First-principles data

Calculations on Cd3AsI3 (space group P3m1, trigonal) with r2SCAN+rVV10 yield a density of 5.45 g/cm3, an energy above the convex hull of competing phases of 55 meV atom⁻¹ and a cohesion energy of 2.09 eV atom⁻¹.

Calculations on ordered Ge0.5Si0.5P (space group R3m, rhombohedral) with r²SCAN yield a density of 3.07 g/cm3 and an energy above the convex hull of competing phases of 36 meV atom⁻¹.